monoclinic Ga2O3, Ga–In defect pair (Ga_i–In_Ga), charge +3, on the Ga site with 4 O at 1.84 to 1.87 Å and the Ga site with 6 O at 1.94 to 2.07 Å by r2SCAN meta-GGA → Bader charge of Ga (one atom 2.9 Å from the defect's centre) 1.93 e, Bader charge of O (mean over 2 atoms 3.0 Å from the defect's centre) -1.29 e, Bader charge of O (mean over 2 atoms 3.1 Å from the defect's centre) -1.30 e, Bader charge of O (one atom 3.7 Å from the defect's centre) -1.29 e, Bader charge of O (one atom 4.1 Å from the defect's centre) -1.33 e, Bader charge of O (one atom 4.4 Å from the defect's centre) -1.28 e